When CsCrBr3 [C2/c] is calculated with r2SCAN+rVV10, the largest atomic magnetic moment is 3.51 μB, the magnetic polarization J is 0.00 T and the min(E_non-FM) − EFM is -36 meV per magnetic atom.
When RbSrCO3F [P-6m2, #187] (wavelength: 1064) is calculated with at 1064 nm, PBE carried to HSE06's gap by Miller's rule, the max. d_eff (phase-matched, λ = 1064 nm) is 1.62 pm/V, the phase-matched figure of merit d_eff²/n³ at 1064 nm is 0.751 pm²/V², the d_powder(1064 nm) is 1.22 pm/V and the maximum SHG coefficient d for parallel pump and harmonic polarizations at 1064 nm is 1.76 pm/V.
When SnWO4 (stannous tungstate) [Pnma, #62] is calculated with r2SCAN+rVV10, the calculated minimum direct energy gap is 3.14 eV. In experiments on SnWO4 (β, cubic, P213), the band gap is 2.6 eV.
We ran r2SCAN+D4 on Hg2AsCl [Pmma, #51] and found that its m*_DOS,e is 0.14 m_e, its minimum energy separation to the next conduction band for states near the CBM is 1.01 eV, its lightest principal electron mass is 0.06 m_e, its heaviest principal electron mass is 0.27 m_e, its CB to CB+1 separation ΔE at the CBM k-point is 1.14 eV and its m*_DOS,h is 1.94 m_e.